Simulation summary

bare Ru(0001), reaction Ru(dmbd)(CO)3 → C9H9O3Ru* + H* (by C-H scission; Ru(dmbd)(CO)3 = tricarbonyl(2,3-dimethylbutadiene)ruthenium) at a full inhibitor layer of pyridine (bound by pyridine → pyridine*; 2.5 per nm²), 1.57 nm² cell by optB88-vdW//r2SCAN+rVV10 (remark: not checked against measurements) => transition-state energy (relative to the separated reactants) 1.41 eV, activation barrier (from the adsorbed state) 2.25 eV, shift of the transition-state energy by the inhibitor (inhibited less uninhibited surface, each at its best site) 4.28 eV, reaction energy (from the separated reactants to the adsorbed products) 0.81 eV
clean C54-TiSi$_2$(001), reaction MoCp2H2 → MoH(C5H5)2* + H* (MoCp2H2 = bis(cyclopentadienyl)dihydridomolybdenum), cell footprint 1.57 nm² by RPBE//r2SCAN+rVV10 (remark: r2SCAN+rVV10 missed its lab check on barriers; a higher saddle may lie on the way; the slab has a lower form) => transition-state energy (relative to the separated reactants) -0.10 eV